crystal & space group & case & method & remark & result \\
\hline
ZrPtSi & #62 & - & DFT-PBEsol & - & energy of formation -1.24 eV per atom \\
Na$_3$AgTe & #176 & - & SevenNet-l3i5 (machine-learned potential) & without LO-TO splitting & top optical phonon 234 cm⁻¹ \\
WRu$_4$Al$_3$ & #139 & uniaxial strain ∥ [100]: -0.75% & MACE-MPA-0 (machine-learned potential) & - & lowest optical phonon at the zone centre (negative if imaginary) 116.8 cm⁻¹ \\
SrCuPF & #129 & - & DFT-HSE06 & - & bulk modulus 70 GPa \\
ordered CdS$_{0.5}$Te$_{0.5}$ & #31 & at a pressure of 1 GPa & PET-OMAD-S (machine-learned potential) & - & lowest optical phonon at the zone centre (negative if imaginary) 28.16 cm⁻¹ \\
TiGeO$_4$ & #12 & - & TM & - & calculated smallest direct gap 3.345 eV \\
Hf$_4$Pt$_3$NiGe$_4$ & #160 & - & DFT-r2SCAN & without LO-TO splitting & top optical phonon 259 cm⁻¹ \\
bismuth oxysulfide (Bi$_2$O$_2$S) & #58 & at a pressure of 16 GPa & DFT-PBEsol & doubtful & mean electronic relative permittivity 11.39; long-wavelength refractive index (mean over directions) 3.374 \\